Compound	Space group	System	Functional	Remark	Result
Ba2TaNbO7	Amm2	-	r2SCAN meta-GGA	doubtful	reciprocal of the direction-averaged inverse hole effective mass 1.967 m₀
zinc metasilicate	Ibam	uniaxially strained by +1% along [001]	DFT (PBEsol)	-	ε_s 5.7